Task: estimate the DFT-r2SCAN result for aluminum on the nitrogen site in wurtzite AlN (net charge +2 e) (remark: such values missed their lab check).
Answer: initial-state N 1s binding-energy shift from the perfect crystal (one atom 3.5 Å from the defect's centre) 0.81 eV and initial-state N 1s binding-energy shift from the perfect crystal (one atom 4.5 Å from the defect's centre) 1.93 eV

Q: What does DFT-r2SCAN give for a Zn atom (bonded to 4 O; 3.52 Å from the defect) at interstitial H (charge -1; as H on metal; nearest metals Zn at 1.6 Å, Zn at 1.8 Å, Ga at 3.0 Å, Zn at 3.4 Å and Zn at 3.4 Å) in melt-quenched amorphous InGaZnO4 (quench rate 3 K/ps) (remark: such values missed their lab check; a learned potential made the glass; usually not the lowest form at this charge; includes a lasting rearrangement of the glass)?
A: The quadrupole coupling C_Q of ⁶⁷Zn is -23.6 MHz and the field-gradient asymmetry η is 0.88.

Task: estimate the ωB97X-D3(BJ) result for the transition state of the gas-phase protolysis RuCp2 + CH3OH → Ru(CH3O)Cp + CpH (singlet pathway).
Answer: H-C distance (forming bond) 1.27 Å and H-C Mayer bond order (forming bond) 0.62

Task: estimate the transition-state theory on rev-vdW-DF2//r2SCAN+rVV10 result for the reaction O-H* + HfCp(NMe2)3 → O-Hf(C5H5)(NMe2)2* + HNMe2 (HfCp(NMe2)3 = (cyclopentadienyl)tris(dimethylamido)hafnium) at a full inhibitor layer of pivalic acid (bound by tBuCOOH + OH* → C5H9O2* + H2O; 2.8 per nm²) on a-SiO2 slab with 4.1 surface OH per nm² (1.45 nm² periodic slab, gas held at 10 Pa) (remark: not checked against measurements; a spectator ligand has slipped on or left its metal; one patch of a glass that a learned potential made; the slab has a lower form; with estimated vibrations).
Answer: Arrhenius activation energy of the reaction from the adsorbed state (250 °C) 1.62 eV, log10 of the rate constant of the reaction from the adsorbed state in s⁻¹ (250 °C) -6.5, log10 of the reverse rate constant in s⁻¹ (250 °C) 10.3 and log10 of the reaction probability per collision (250 °C) -18.7

Task: estimate the r2SCAN+rVV10 result for the reaction C6H13S* + H2O → HexSH + OH* at a full inhibitor layer of hexanethiol (bound by HexSH + OH* → C6H13S* + H2O; 4.2 per nm²) on a-HfO2 slab with 6.7 surface OH per nm² (1.19 nm² supercell) (remark: this method missed its lab check on layers' densities and losses; one patch of a glass that a learned potential made).
Answer: activation barrier (from the adsorbed state) 1.08 eV, transition-state energy (relative to the separated reactants) 0.32 eV, reaction energy (from the separated reactants to the adsorbed products) 0.26 eV, reaction energy (from the separated reactants to the separated products) 0.46 eV and desorption energy of the gaseous product 0.20 eV

Q: What does ωB97M-V//ωB97X-D3(BJ) give for gaseous InBr2 (name: indium dibromide)?
A: The Br 4p share of the extra electron's orbital in the relaxed anion is 43 %, the In 5s share of the extra electron's orbital in the relaxed anion is 40 %, the In 5p share of the extra electron's orbital in the relaxed anion is 13 % and the root-mean-square radius of the extra electron's orbital in the relaxed anion is 2.4 Å.

Q: What does transition-state theory on rev-vdW-DF2//r2SCAN+rVV10 give for the reaction RuCpEt(CO)2 → Ru(C5H5)(CO)2* + Et* (RuCpEt(CO)2 = dicarbonyl(cyclopentadienyl)(ethyl)ruthenium) on bare (001) face of TiSi2 in the C54 structure (Strukturbericht notation) (1.57 nm² periodic slab, gas held at 10 Pa) (remark: this method missed its lab check on sticking probabilities; a higher saddle may lie on the way; includes a rearrangement of the surface; the adsorbed molecule has a nearly broken bond; the slab has a lower form; with estimated vibrations)?
A: The log10 of the rate constant of the reaction from the adsorbed state in s⁻¹ (250 °C) is 1.6.

Q: What does DFT-HSE06 give for a silver interstitial defect in β-Si3N4 (minimum-energy geometry along the jump path) (remark: the supercell may bias an open shell's anisotropy; not checked against measurements)?
A: The lowest principal value of the elastic dipole (positive if it expands the crystal) (charge 0) is 3.6 eV, the middle principal value of the elastic dipole (positive if it expands the crystal) (charge 0) is 9.8 eV and the highest principal value of the elastic dipole (positive if it expands the crystal) (charge 0) is 9.8 eV.

Task: estimate the r2SCAN+rVV10 result for the ligand transfer F* + Al(CH3)3 → CH3* + AlF(CH3)2, which hands CH3 to a top Sn atom (originally bonded to 6 F) on SnF4 (001) surface (1.65 nm² surface cell) (remark: this method missed its lab check on barriers; a higher saddle may lie on the way; a lower path may exist; its electronic state is in doubt).
Answer: activation barrier (from the adsorbed state) 0.29 eV

Q: What does rev-vdW-DF2 give for the reaction Al(C2H5)3* → Al(C2H5)2* + C2H5* on Al/Ni-terminated NiAl(110) precovered with 6.4 Cl per nm² (0.94 nm² cell) (remark: this method missed its lab check on clean surfaces' barriers; the layer rearranges into a higher form than its reference, and a lower one may exist; it may split as it lands; the search may have missed a lower arrangement of the layer)?
A: The activation barrier from the adsorbed reactant is 0.12 eV.

Task: estimate the harmonic transition-state theory on r2SCAN+rVV10//rev-vdW-DF2 result for the reaction Ru(dmbd)(CO)3* → Ru(CO)3* + dmbd* on Ru(0001) precovered with 7.5 H per nm² (1.59 nm² cell, dmbd: 2,3-dimethylbutadiene) (remark: the same calculation in rev-vdW-DF2 missed its lab check on clean surfaces' barriers; DFT didn't follow the whole path; may be too fast, as any rise to the separated fragments isn't counted).
Answer: log10 of the reaction probability per collision from the gas (300 °C, if the layer doesn't block it) 0.0

Task: estimate the LDA on r2SCAN+rVV10 geometries result for a free-standing (-111) film of 6 cation layers cut from monoclinic (P21/c) Hf0.5Zr0.5O2 (Hf and Zr in alternate planes, bare, doped with 2 N for O and 1 O vacancy per 44 Å² cell, dopants in the outermost cation layer) (remark: the same calculation in r2SCAN+rVV10 missed its lab check).
Answer: segregation energy from the film's middle (negative if favorable) -0.507 eV per N

Task: estimate the r2SCAN+rVV10//rev-vdW-DF2 result for the (100) facet of δ-Ni2Si (b < a < c setting), Ni-terminated, with adsorbed SiH (surface cell area 1.05 nm²) (remark: not checked against measurements; the surface itself rearranges).
Answer: mean formation energy per adsorbate (13.4 per nm², against SiH4(g) and H2(g)) -0.69 eV and mean formation energy per adsorbate (15.3 per nm², against SiH4(g) and H2(g)) -0.48 eV

Task: estimate the DFT-r2SCAN result for an In atom (bonded to 4 O; 2.96 Å from the defect) at an O vacancy (charge +2; the missing O was bonded to 4 In; nearest metals In at 2.1 Å, In at 2.2 Å, In at 2.9 Å, In at 3.0 Å and In at 3.9 Å) in amorphous In2O3 (remark: such values missed their lab check, which had only other elements; a learned potential made the glass).
Answer: quadrupole coupling C_Q of ¹¹⁵In -291 MHz and field-gradient asymmetry η 0.65

Task: estimate the DFT-HSE06 result for W on Si's site in zinc-blende GeSi (F-43m).
Answer: distance from the W atom to its nearest neighbour, Ge (charge 0) 2.47 Å, displacement of the W atom from the lattice site (charge 0) 0.11 Å, distance from the W atom to its nearest neighbour, Ge (charge -1) 2.44 Å and displacement of the W atom from the lattice site (charge -1) 0.01 Å

Q: What does DFT-PBEsol give for Ti4 cluster on Al(111) (no reaction with the surface) (remark: the same calculation in r2SCAN+rVV10 missed its lab check)?
A: The energy of the heaped or upright form less the flat-lying form is 0.99 eV.